First-principles data

Q: What does r2SCAN+D3(BJ) give for MoReS4 (#6)?
A: The E_f is -0.78 eV per atom.

Task: estimate the PBEsol result for K2Na2ZnCd3Bi2Sb2 (Cm).
Answer: E_f -0.28 eV per atom

Q: What does PET-MAD-S 1.6 (machine-learned potential) give for BiInF6 (#148) (remark: doubtful: it relaxed to a cell whose proportions differ from the given one's by over 8%)?
A: The E_f is -2.67 eV per atom.

Q: What does r2SCAN give for ZrTi2SiO8 (Cmmm)?
A: The E_f is -3.22 eV per atom.

Task: estimate the r2SCAN result for Mn4RhCo3 (#139).
Answer: E_f -0.20 eV per atom

Q: What does HSE06 give for Ag2BiAlS4 (#31)?
A: The E_f is -0.55 eV per atom.

Q: What does optB88-vdW give for TiIrPt (P63/mmc) (remark: doubtful: it includes the strain energy of another functional's geometry)?
A: The E_f is -0.81 eV per atom.

Task: estimate the r2SCAN result for MgHgZnS3 (#44).
Answer: E_f -0.93 eV per atom